{"formula": "In3PtSn8", "sg": "Pm-3m", "xc": "PBEsol", "E_form [eV/atom]": -0.04}
{"formula": "TiZr3Nb2N6", "sg": "P-6m2", "xc": "r²SCAN", "E_form [eV/atom]": -1.65}